Simulation summary

| compound | symmetry | case | functional | result |
|---|---|---|---|---|
| V$_4$Hf | C2/m | lattice parameters set to HfNb$_4$ values | PBEsol | mean nearest-neighbour distance 2.586 angstrom; mean V-site bond distance (CN = 14) 3.043 angstrom |
| half-Heusler RhScTe | - | - | PBEsol | calculated smallest direct gap 0.528 eV |